Crystal  Space group  System  Functional  Remark  Result  expt.
ZrTa5C5  C2/m  (010) surface  r²SCAN  -  surface energy 1.86 J/m²  -
Zn3BeTe4  Pmn21  interstitial H  the study of a defect in HSE06 (with r2SCAN+rVV10's lattice and size correction)  -  donor ionisation energy EC − ED calculated with HSE06 1.71 eV; EA − E_VBM of the defect (HSE06) 0.90 eV; HSE06 depth of the defect's deepest level from the nearer band edge 0.90 eV; formation energy of interstitial H⁺ at the valence band maximum (HSE06, relative to H2 gas) 1.37 eV  -
Mn9Al  No. 123  element: Al  r²SCAN  -  surface energy γ of the lowest-energy face in its most stable termination 1.56 J/m²; exposed Al fraction on the most stable surface (top view) 41 %  -
CaScAl3O7  No. 4  -  derived from a search for surface states (r2SCAN)  may differ on a face or cut of like energy  fraction of the bulk semilocal band gap retained at the surface 59 %  -
Sr2OSe  Pmmn  -  r²SCAN  -  formation enthalpy -2.63 eV atom⁻¹  -
InCl  No. 216  -  HSE06  -  calculated smallest direct gap 3.06 eV  -
Sr2Cu2Ga  No. 71  -  r²SCAN  -  net magnetization 0.00 Bohr magnetons per atom  -
Tl2OsO6  P42/mnm  -  r²SCAN  -  B0 121 GPa  -
Ti2Nb3O7(PO4)3  P2/c  interstitial Na  r²SCAN  -  volume occupied by a single inserted Na atom 14.6 Å³; Δμ_tot of the cell upon incorporation of a single Na atom 0.35 μB  -
BeIn2O4  No. 62  -  r²SCAN  -  ρ 6.09 g/cm³; formation energy with respect to competing phases 53 meV per atom; cohesive energy Ec 4.97 eV atom⁻¹  -
Li31MnO8SCl15  No. 99  -  r²SCAN  -  B0 43 GPa  -
Si(CN2)2  I4122  -  HSE06  -  calculated Eg 5.39 eV  -
K3Zr(SO4)3F  No. 146  -  HSE06  -  net magnetization 0.00 Bohr magnetons per atom  -
Y4V3SiO16  No. 21  -  r2SCAN+U  -  ρ 4.17 g/cm³; formation energy with respect to competing phases 48 meV per atom; DOS at EF 0.10 per eV per atom  -
Y5Ag2Sb2  No. 64  -  r2SCAN+rVV10  -  average volume per atom 27.1 Å3/atom  -
CsLaTh2O6  No. 11  -  HSE06  -  calculated smallest direct gap 4.59 eV; calculated band-gap energy (incl. SOC) 4.35 eV; ρ 7.94 g/cm³; formation energy with respect to competing phases 18 meV per atom  -
CsAl2SbTe2  P-4m2  -  r2SCAN+rVV10  -  average volume per atom 33.9 Å3/atom  -
LiAlAs  No. 164  -  DD-r2SCANH with spin-orbit coupling  -  DD-r2SCANH minimum direct gap minus fundamental gap 1.10 eV  -
(001)-oriented Rb2ScAl9C2Se12 surface  No. 115  -  r²SCAN  -  surface energy 0.69 J/m²  -
KTa3MoSi8N16  P-6m2  -  r²SCAN  -  ρ 5.19 g/cm³; formation energy with respect to competing phases 24 meV per atom; cohesive energy Ec 6.18 eV atom⁻¹  -
LiPb3SiSe4Cl3  No. 173  As atom occupying a Se lattice site (As_Se)  r²SCAN  -  width of the acceptor-related luminescence band at room temperature 0.38 eV  -
Ir  No. 194  -  r²SCAN  -  B0 378 GPa  Ir (Fm-3m): bulk modulus = 363 GPa
InTaO3  C2/m  -  r²SCAN  -  ρ 6.72 g/cm³; formation energy with respect to competing phases 79 meV per atom; cohesive energy Ec 6.19 eV atom⁻¹  -
(010)-oriented LiAl2SbTe2 surface  No. 36  -  r2SCAN+rVV10  -  VBM depth below vacuum 5.05 eV  -